With r2SCAN+rVV10, we obtain for hexagonal Sb₂Te in P3̄m1, trigonal a linear strain along a (%) per 1% increase in volume of 0.12 and a percentage change in lattice constant c for a volume change of 1% of 0.76.

Calculations on ZnBeSe2 in I-42d with DFT-r2SCAN yield a linear strain along a (%) per 1% increase in volume of 0.32 and a percentage change in lattice constant c for a volume change of 1% of 0.35.

Calculations on HfBe₅ in P6/mmm, hexagonal with DFT-r2SCAN yield a linear strain along a (%) per 1% increase in volume of 0.32 and a percentage change in lattice constant c for a volume change of 1% of 0.36.

Calculations on Cs₅Nb₂S₄Br₉ in Immm, orthorhombic with r2SCAN+rVV10 yield a linear strain along a (%) per 1% increase in volume of 0.39, a per cent change in b-axis length for a unit-cell volume change of 1 per cent of 0.23 and a percentage change in lattice constant c for a volume change of 1% of 0.37.

With DFT-r2SCAN, we obtain for Ba₇Pt(BO₃)₆ in R3̄, rhombohedral a linear strain along a (%) per 1% increase in volume of 0.45 and a percentage change in lattice constant c for a volume change of 1% of 0.10.

Calculations on Ag2ZnSiSe4 in I-4 with DFT-r2SCAN yield a linear strain along a (%) per 1% increase in volume of 0.27 and a percentage change in lattice constant c for a volume change of 1% of 0.47.

With r2SCAN+rVV10, we obtain for AgMgGaTe₃ in Cm, monoclinic a linear strain along a (%) per 1% increase in volume of 0.31, a per cent change in b-axis length for a unit-cell volume change of 1 per cent of 0.39 and a percentage change in lattice constant c for a volume change of 1% of 0.28.

Calculations on tetragonal Y₂Ge₂O₇ with DFT-r2SCAN yield a linear strain along a (%) per 1% increase in volume of 0.34 and a percentage change in lattice constant c for a volume change of 1% of 0.33.